According to r²SCAN, MnCo2NiGa4 in R-3m has an average interband ε₂ between 800 and 2500 nm of 19. According to r²SCAN, MgTi2Rh3 in P4/mmm has a maximum ρλ over the transport axes of 49.3 ×10⁻¹⁶ Ω m².